PET-MAD-S 1.6 (machine-learned potential) run on HfTiCN (R3m, No. 160), under uniaxial strain of +1% in the [112̄0] direction finished: energy relative to the unstrained cell = 1.218 meV/atom, uniaxial stress, positive in tension = 3.728 GPa
PET-OMat-S (machine-learned potential) run on lanthanum oxytelluride (I4/mmm, No. 139), -1% equibiaxial strain in (001) finished: energy relative to the unstrained cell = 2.039 meV/atom, mean in-plane stress, positive in tension = -1.514 GPa
SevenNet-l3i5 (machine-learned potential) run on CsW3O9 (P6/mmm), +0.5% uniaxial strain along [0001] finished: energy relative to the unstrained cell = 0.523 meV/atom, uniaxial stress, positive in tension = 2.267 GPa
PET-OMAD-S (machine-learned potential) run on Sn₃ZrS₆Te₂ (Cm, No. 8), +1.2% equibiaxial strain in (001) finished: energy relative to the unstrained cell = 1.320 meV/atom, mean in-plane stress, positive in tension = 0.673 GPa
GFN1-xTB (tight binding) run on GeSi₂N₄ (Imma, No. 74), uniaxial strain ∥ [100]: +2.4%, transverse dimensions constant finished: energy relative to the unstrained cell = 6.880 meV/atom, uniaxial stress, positive in tension = 9.491 GPa
non-SCC DFTB (tight binding) run on silicon(IV) oxide (I4₁/amd, No. 141), under uniaxial strain of -1.6% in the [100] direction finished: energy relative to the unstrained cell = 3.557 meV/atom, uniaxial stress, positive in tension = -8.791 GPa
MACE-MPA-0 (machine-learned potential) run on BST 50/50 (I4mm, No. 107), -2.4% equibiaxial strain in (001) finished: energy relative to the unstrained cell = 12.22 meV/atom, mean in-plane stress, positive in tension = -5.530 GPa
PET-OMat-S (machine-learned potential) run on CsRbPdIBr5 (Imm2), +4.5% shear strain between [010] and [100] finished: energy relative to the unstrained cell = 1.030 meV/atom, shear stress = 0.199 GPa